Calculated properties

A neutral S atom on C's site in clean diamond(001)-2×1 (1.01 nm² cell) was studied in HSE06-D3(BJ)//r2SCAN+rVV10 (remark: r2SCAN+rVV10 missed its lab check; a carrier lies partly on the slab's underside; its electronic state is in doubt; the reference's carrier lies at the surface, so it depends on that one's depth), where its segregation energy from the ninth atomic layer to the top atomic layer (negative if favourable) equals -10.34 eV, its segregation energy from the ninth atomic layer to the third atomic layer (between the dimer rows) (negative if favourable) equals -3.71 eV, its segregation energy from the ninth atomic layer to the third atomic layer (under a dimer row) (negative if favourable) equals -3.87 eV, its segregation energy from the ninth atomic layer to the fourth atomic layer (between the dimer rows) (negative if favourable) equals -2.62 eV, its segregation energy from the ninth atomic layer to the fourth atomic layer (under a dimer row) (negative if favourable) equals -1.82 eV and its segregation energy from the ninth atomic layer to the sixth atomic layer (negative if favourable) equals -0.57 eV.
The etch step (*CH2)2(*O)SiF + HF(g) + NH3(g) → (*CH2)(*O)SiF2 + *CH3 + NH3(g) (HF breaking the Si-C back bond, with NH3 as the proton's relay; CH2 in place of two of the site's O neighbours) on α-cristobalite SiO2(101) with 4.9 single silanols per nm² (1.63 nm² cell) was studied in rev-vdW-DF2//r2SCAN+rVV10 (remark: not checked against measurements; a proton is already shared or passed in the adsorbed state), where its co-adsorption energy of both molecules before reaction (negative if bound) equals -1.55 eV.
A Ga atom (bonded to 4 O at 1.83 to 1.86 Å) in amorphous Ga2O3 (defect-free, quenched sample 7) was studied in LAK on r2SCAN geometries (remark: such values missed their lab check; a learned potential made the glass), where its quadrupole coupling C_Q of ⁷¹Ga equals 14.8 MHz.
A N-for-O substitution neighboring an Al-for-Zr substitution in ordered Hf$_{0.5}$Zr$_{0.5}$O$_2$ [Pc, monoclinic] (polar orthorhombic phase, Hf and Zr in alternate (001) planes, charge -1, spin 1/2, on the O site with 1 Hf and 2 Zr at a mean 2.11 Å, about C1 symmetry, nucleus: O with 1 Al at 2.01 Å, 1 Zr at 2.01 Å and 1 Hf at 2.12 Å, 2.64 Å from the atom with the most spin) was studied in DFT-HSE06, where its isotropic ¹⁷O hyperfine coupling a equals -7.44 MHz, its axial ¹⁷O hyperfine coupling b (A∥ = a + 2b) equals -3.95 MHz, its quadrupole coupling eQVzz/h of ¹⁷O equals -1.61 MHz, its field-gradient asymmetry η equals 0.88, its net spin on the atom (in its Voronoi cell) equals 0.021 electrons and its net s spin on the atom (in its PAW sphere) equals 0.001 electrons.
Within DFT-r2SCAN, a P-for-N substitution neighboring a Be-for-Ga substitution in wurtzite gallium nitride (q = +1, point group C1) is found to have a mean distance from Be to 3 N neighbours (for the defect's Be) of 1.693 Å and a net spin moment of 0 μB.
A Rh-for-As substitution in monoclinic arsenic triselenide [P2$_1$/c, monoclinic] (4e Wyckoff site, 3 Se neighbours, mean distance 2.42 Å) was studied in r2SCAN+rVV10, where its distance from the Rh atom to its nearest neighbour, Se (charge -3) equals 2.36 Å, its displacement of the Rh atom from the lattice site (charge -3) equals 1.23 Å, its distance from the Rh atom to its nearest neighbour, As (charge -4) equals 2.37 Å and its displacement of the Rh atom from the lattice site (charge -4) equals 1.31 Å.
Within TASK, a Ga vacancy near the interface of Al2SiO5 on GaN(0001) (6.1 Å into the GaN from interface 1, the Ga face, (0001), of GaN against Al2SiO5, at a site bonded to 4 N) (remark: one site in one model; the defect moves or rebonds away from this site; a broken-symmetry spin state; the same calculation in HSE06 missed its lab check) is found to have an effective correlation energy U (charge +1) of 0.06 eV.
Within rev-vdW-DF2, SiH3N(CH3)2 adsorbed on Si-terminated MnP-type RhSi(011) (axes b < a < c) precovered with 3.8 N(CH3)2 per nm² (A = 1.58 nm²) (remark: an adsorbed state may be short-lived; it may split as it lands) is found to have a net Bader charge on the adsorbate of -0.01 e, a work function change on adsorption of 0.04 eV and a highest harmonic wavenumber of the adsorbate of 3006 cm-1.
W randomly substituted for Ta in tantalum (Ta) [Im-3m, cubic] (c = 12.0/100 per lattice site) was studied in DFT-PBEsol, where its density of states at the Fermi level equals 1.1 states/(eV atom).
Within r2SCAN+rVV10, the reaction Si-N + HCl → Si-Cl + H-N of one molecule with one Si-N bond in amorphous phase of Si$_4$O$_5$N$_2$ (one scissile bond (1.84 Å) chosen for a low-lying product state, attacked Si centre bound to 3 O and 1 N, leaving-group N bound to 3 Si at 110° and 142° to the scissile bond) (remark: a learned potential made the glass) is found to have a zero-point correction to the energy of the molecule beside the bond before it reacts (relative to the free gas and the empty glass) of 0.09 eV, a zero-point correction to the transition-state energy (relative to the free gas and the empty glass) of 0.05 eV and a zero-point correction to the reaction energy (from the free gas and the empty glass) of 0.19 eV.
an intermediate of the gas-phase reaction RuCp2 + Si(OH)(OSiH3)3 → RuCp(OH) + Si(OSiH3)3(cyclo[CHCHCHCHCH]) (singlet, with both the old and the new bonds; second reactant: a molecular model of a lone silanol; surface modeled: silica) was studied in ωB97X-D3(BJ), where its entropy at 298 K and 1 bar relative to the separated reactants equals -231.2 J/(mol K) and its total Hirshfeld charge on the first reactant's atoms equals 0.41 e.
Within DFT-r2SCAN, an interstitial H atom neighboring a Ti-for-Hf substitution in polar orthorhombic hafnium oxide [Pca2$_1$, orthorhombic] (q = +1, point group C1) is found to have a bond length H-O (at the defect) of 0.977 Å, a distance H···O (to the nearest acceptor that the defect's H faces) of 1.81 Å and a net spin moment of 0 μB.
Within r2SCAN ΔSCF on r2SCAN+rVV10 geometries, an O atom (bonded to H and O, and to Ti of the surface) of intact adsorbed H2O2 on hydroxylated (001) face of anatase-phase TiO$_2$ bearing 4.7 terminal OH groups per square nanometer (θ = 0.78 nm⁻²) (remark: the real surface's full reconstruction is left out; less sure, as electrons probably drifted into a level that the hole pulls down) is found to have a core-level O 1s binding energy (from the vacuum level of the adsorbate-free surface, calibrated to one measured line) of 540.24 eV, a core-level O 1s binding-energy shift (relative to the substrate's own line) of 4.58 eV and a final-state (screening) part of the O 1s shift (relative to the substrate's own line) of 2.01 eV.
Within RPBE at r2SCAN's lattice, Si on Al's site next to interstitial H in zinc-blende AlAs [F-43m] (charge 0, C3v symmetry, local vibrational mode: the highest of 2, mainly a stretch of Si-H) is found to have a harmonic wavenumber (64-site cell, one k-point) of 1708 cm-1.
An O atom (bonded to 3 In at 2.02 to 2.18 Å) in amorphous phase of In-Ga-Zn-O with 2:3:1 cation stoichiometry (melt-quench model no. 4, without defects) was studied in LAK on r2SCAN geometries (remark: such values missed their lab check; a learned potential made the glass), where its quadrupole coupling C_Q of ¹⁷O equals 5.53 MHz.
Within DFT-r2SCAN, an O atom (bonded to 1 In and 3 Zn; 3.94 Å from the defect) at interstitial H (charge -1; as H on metal; nearest metals Ga at 1.8 Å, In at 1.9 Å, Ga at 2.6 Å, In at 2.8 Å and Zn at 3.5 Å) in melt-quenched amorphous InGaZnO$_4$ (quench rate 3 K/ps) (remark: not checked against measurements; a learned potential made the glass; usually not the lowest form at this charge; includes a lasting rearrangement of the glass; without the cell's charged background, about 0.2 eV higher per unit of positive charge; with the core hole its sign may differ) is found to have an initial-state O 1s binding-energy shift (relative to its element's mean in the defect-free film) of -0.36 eV and an initial-state O 1s binding-energy shift (relative to the same atom without the defect) of -0.03 eV.
Within r2SCAN+rVV10, Si-for-Sn substitution in suspended single-layer SnSe with puckered (phosphorene-like) structure (remark: a lower bound, as the guest's own compounds aren't counted; not checked against measurements) is found to have a formation energy when neutral (Sn-rich, with Si from diamond-structure Si) of 1.06 eV and a formation energy when neutral (Se-rich, with Si from diamond-structure Si) of 0.41 eV.
gaseous Co(C2H4)2 (name: bis(ethylene)cobalt) was studied in G0W0@ωB97X-D3(BJ)//ωB97X-D3(BJ) (remark: not checked against measurements; spin-contaminated), where its binding energy of occupied level 7 (counted from the highest, with levels of like energy grouped) equals 9.4 eV, its binding energy of occupied level 8 (counted from the highest, with levels of like energy grouped) equals 9.7 eV, its binding energy of occupied level 9 (counted from the highest, with levels of like energy grouped) equals 10.4 eV, its binding energy of occupied level 10 (counted from the highest, with levels of like energy grouped) equals 11.4 eV, its binding energy of occupied level 11 (counted from the highest, with levels of like energy grouped) equals 11.6 eV and its binding energy of occupied level 12 (counted from the highest, with levels of like energy grouped) equals 12.8 eV.
Within HSE06 ΔSCF, an In atom (bonded to 6 O at 2.03 to 2.27 Å; bonded to the added O; 4.6 Å into the amorphous InGaZnO4 from the interface) at interstitial O (charge -2; 3.6 Å into the amorphous InGaZnO4 from the interface) in a stack of bilayer of a-SiO$_2$ on top of a-InGaZnO$_4$ (remark: atoms' shifts narrowly missed their lab check; one small model of the interface; includes a wider rearrangement of the stack) is found to have a core-level In 3d binding-energy shift (relative to the same atom without the defect) of -0.95 eV.
Within rev-vdW-DF2, the reaction Ru(acac)2(CO)2* → Ru(acac)(CO)2* + acac* on Ru(10-15) precovered with 5.9 Si per nm² (1.69 nm² cell, acac: acetylacetonate) (remark: DFT didn't follow the whole path) is found to have a Ru-O distance in the transition state (breaking bond) of 2.16 Å, a magnitude of the transition state's imaginary frequency (rigid slab) of 70 cm-1, a net Bader charge on the adsorbate in the transition state of -1.01 e and a zero-point correction to the forward barrier of -0.03 eV.
Within TASK, Si on C's site near the interface of nitrided SiO2 on the polar faces of 4H-SiC (0.7 Å into the 4H-SiC from interface 1, the Si face, (0001), of 4H-SiC against nitrided SiO2, at a site bonded to 4 Si) (remark: one site in one model; shallow levels aren't counted; includes a wider rearrangement of the stack) is found to have a stable charge with the Fermi level at the VBM of 4H-SiC of 1 e and a stable charge with the Fermi level at the CBM of 4H-SiC of 0.00 e.
Within DFT-r2SCAN, a Ga atom (neighbours O at 1.84, 1.88, 1.95 and 1.97 Å; H at 1.80 Å; nearest metal Ga at 2.76 Å; 1.8 Å from the defect) at interstitial H (charge -1; as H on metal; nearest metals Ga at 1.8 Å, In at 2.0 Å, In at 2.1 Å, Ga at 3.0 Å and Ga at 3.6 Å) in a-In-Ga-O (cation ratio In:Ga = 1:2) (remark: such values missed their lab check; a learned potential made the glass; usually not the lowest form at this charge) is found to have a quadrupole coupling C_Q of ⁷¹Ga of -18.1 MHz and a field-gradient asymmetry η of 0.41.
Within harmonic transition-state theory on rev-vdW-DF2, the reaction CHNH* → HCN* + H* on Al-terminated NiAl(100) (remark: this method missed its lab check on barriers) is found to have a log10 of the forward rate constant in s⁻¹ (200 °C) of -6.5, a log10 of the forward rate constant in s⁻¹ (300 °C) of -3.0, a log10 of the forward rate constant in s⁻¹ (400 °C) of -0.4 and a log10 of the backward rate constant in s⁻¹ (300 °C, per site at unit coverages) of -1.1.
Within HISS, a F-for-O substitution in cubic yttrium oxide (total spin moment of 1 μB in the 0 charge state and 0 μB in the -1 charge state, with a metastable structure in the 0 charge state) (remark: it has rearranged away from the named sites; such values missed their lab check) is found to have a vertical emission energy if radiative (electron capture at charge 0) of 0.23 eV and a vertical photoionization energy (electron release from charge -1) of 1.96 eV.
Within r2SCAN+rVV10, the etch step (*Si)3CH + O(g) → (*Si)3C• + OH(g) (O• taking H) on fully H-passivated 4H-SiC(000-1) surface, with one H bonded to every outermost C atom (cell area 0.98 nm²) (remark: not checked against measurements; on the hexagonally stacked one of this polytype's two terraces; the gas has taken charge in one state, which semilocal DFT tends to put too low) is found to have an adsorption energy before reaction (negative if bound) of -0.38 eV.
rock salt AlN with Be on 25% of the cation sites and Sn on 25% of the cation sites (stress-free, one quasi-random Al24Be12Sn12N48 cell) was studied in DFT-r2SCAN (remark: the same calculation in r2SCAN+rVV10 missed its lab check), where its energy relative to the wurtzite phase equals 471.0 meV per formula unit.
Within ωB97X-D3(BJ), the reactant complex of the gas-phase protolysis Pt(CH3)2(cod) + H2O2 → Pt(CH3)(OOH)(cod) + CH4 (singlet; cod: 1,5-cyclooctadiene) is found to have an entropy at 298 K and 1 bar relative to the separated reactants of -135.7 J/(mol K) and a total Hirshfeld charge on the first reactant's atoms of 0.05 e.
Within DD-PBE0 on HSE06 geometries, a F-for-O substitution neighboring a B-for-Mg substitution in rocksalt magnesium oxide (charge +1, spin 1/2, about Cs symmetry, nucleus: O with 6 Mg at 2.10 to 2.12 Å, 3.0 Å from the atom with the most spin) is found to have an isotropic ¹⁷O hyperfine coupling a of -5.97 MHz, an axial ¹⁷O hyperfine coupling b (A∥ = a + 2b) of -0.38 MHz, a quadrupole coupling eQVzz/h of ¹⁷O of 0.40 MHz and a net spin on the atom (in its Voronoi cell) of 0.002 electrons.
the gas-phase addition Mo((CH3)3CN)2Cl2 + Si2H6 → Mo(SiH3NC(CH3)3)((CH3)3CN)(SiH3)Cl2 was studied in transition-state theory with Eckart tunneling on PBE0-D3(BJ)//ωB97X-D3(BJ) (remark: not checked against measurements; may be far slower at low pressure), where its log10 of the rate constant in cm³ molecule⁻¹ s⁻¹ (100 °C, high-pressure limit) equals -29.4, its log10 of the rate constant in cm³ molecule⁻¹ s⁻¹ (200 °C, high-pressure limit) equals -26.5, its log10 of the rate constant in cm³ molecule⁻¹ s⁻¹ (300 °C, high-pressure limit) equals -24.6 and its log10 of the rate constant in cm³ molecule⁻¹ s⁻¹ (400 °C, high-pressure limit) equals -23.2.
Sn$_\text{i}$ diffusion in AlTa$_2$C [P6$_3$/mmc, hexagonal] was studied in DFT-r2SCAN, where its magnetic moment of Sn (in the lowest state) equals 0 μB, its relaxation volume (in the lowest state) equals 17.1 Å³, its shortest Sn-Ta distance (in the lowest state) equals 2.86 Å and its shortest Sn-Al distance (in the lowest state) equals 3.10 Å.
Within DFT-PBEsol, zincblende Zn$_{0.67}$Mg$_{0.33}$O with 2.08% Si and 2.08% charge-compensating vacancies on the cation sublattice (fully relaxed Zn$_{30}$Mg$_{16}$SiO$_{48}$ supercell, one special quasi-random structure) (remark: not checked against measurements) is found to have a lattice constant a of 4.550 Å.
Within r2SCAN ΔSCF on r2SCAN+rVV10 geometries, a surface O atom (bonded to 3 La, and to Si of the adsorbate; 0.6 Å above the adsorbate-free surface's top heavy atom) beside reacted SiCl4 (split into Cl3Si (on La and O) and Cl (on La)) on bare hexagonal La2O3(0001) (coverage 0.83 per nm²) (remark: its lab check passed, but had no case like this; the substrate's O line converged slowly; other products may be lower; a little less sure, as it converged slowly) is found to have a core-level O 1s binding-energy shift (relative to the substrate's own line) of 2.89 eV and a final-state (screening) part of the O 1s shift (relative to the substrate's own line) of 1.01 eV.